formula & case & method & remark & Fermi-level-independent charge state in the band gap of amorphous InGa₃Zn₂O₈ [e] \\
\hline
O vacancy with 2 added H atoms near the amorphous HfO₂/amorphous InGa₃Zn₂O₈ interface & 5.8 Å deep in a-HfO₂, measured from interface 1 & r2SCAN & one site in one model; shallow levels aren't counted; the passivant doesn't stay bonded at the defect & 4 \\
H_i near the a-Al₂O₃/a-InGa₃Zn₂O₈ interface & amorphous Al₂O₃ layer, 5.7 Å away from interface 2, bonded to 1 oxygen when the charge is +1 and to 2 aluminum when it is -1 & r2SCAN & one site in one model; shallow levels aren't counted & 1 \\